{"formula": "Si(111) with singly terminated top-layer atoms (5.2 per nm² carrying F instead of H, any others keeping H)", "case": "recoil ejection of SiF from the surface, one run with SiF recoiling as a unit at an initial 7.459 eV along the outward normal, bound to the surface by 3 Si–Si bonds, its Si starting 1.62 Å below the uppermost atom, 1.15 nm² supercell at 0 K", "xc": "r2SCAN molecular dynamics", "normal component of the SiF kinetic energy after 146.8 fs [eV]": 0.30}
{"formula": "Si0.5Ge0.5(100)-(2×1), with one H on each dimer atom, then modified (H replaced by F: 1.6 per nm²)", "case": "recoil ejection of SiF from the surface, SiF with 3 Si-Ge bonds to the surface given 7.469 eV of translational energy straight out along the normal, its Si starting 1.53 Å under the highest atom, single run in a 1.22 nm² cell at 0 K", "xc": "r2SCAN molecular dynamics", "normal component of the SiF kinetic energy after 10.3 fs [eV]": 6.39, "normal component of the SiF kinetic energy after 20.8 fs [eV]": 4.43, "normal component of the SiF kinetic energy after 32.8 fs [eV]": 2.95, "normal component of the SiF kinetic energy after 49.3 fs [eV]": 2.22, "normal component of the SiF kinetic energy after 65.8 fs [eV]": 1.76, "normal component of the SiF kinetic energy after 86.8 fs [eV]": 1.24}
{"formula": "β-Si3N4(0001) with 6.0 F and 6.0 NH per nm²", "case": "recoil ejection of SiF from the surface, kick 25° from the outward normal at a random open azimuth to the group SiF as a whole, which has 3 Si-N bonds to the surface and whose Si lies 1.28 Å below the highest atom, 1.50 nm² cell at 0 K, one trajectory after a recoil of 21.89 eV", "xc": "r2SCAN molecular dynamics", "normal component of the SiF kinetic energy after 69.57 fs [eV]": 1.89, "normal component of the SiF kinetic energy after 92.06 fs [eV]": 0.83, "normal component of the SiF kinetic energy after 125.03 fs [eV]": 0.43}